Calculations on MgScCu₂Ga₂ in No. 164 with r2SCAN+rVV10+SOC yield a density of states within about 0.4 eV of the Fermi energy of 0.400 states/eV per atom.
Calculations on Co5Al6 in C2/m with DFT-r2SCAN yield a density of states within about 0.4 eV of the Fermi energy of 0.394 states/eV per atom.
With DFT-r2SCAN, we obtain for Lu₂Sc₂Cu₄O₄SeS₃ in No. 107 a calculated electronic band gap of 1.71 eV.
Calculations on V_Co× in Ru₅Co in No. 155 (24-atom cell, Ru-rich growth conditions) with DFT-HSE06 (remark: doubtful: it includes the strain energy of another functional's geometry) yield an E_f of 2.85 eV.
Calculations on the (100) surface of UBC in Cmcm (7.2 Å film) with DFT-HSE06 yield a density of states within about 0.2 eV of the Fermi energy of 0.669 states/eV per atom.
With DFT-r2SCAN, we obtain for Cd_Cu (site 2 of 2) in Cu₂ZnGeTe₄ in No. 82 (x_Cd = 25%) a lattice parameter along the a axis of 6.160 Å, a c lattice constant of 12.13 Å, a ⟨dNN⟩ (dopant site, 4-fold coordination) of 2.826 Å and a volume change per atom of 5.802 %.
With DFT-HSE06, we obtain for Co₆HfGe₄ in No. 187 a mean atomic volume of 12.4 Å³/atom.
With HSE12s, we obtain for a (112̄0)-oriented surface of PbHfO₃ (lead hafnate) in No. 148 (5.6 Å thick film) an E_vac − E_CBM of 2.14 eV.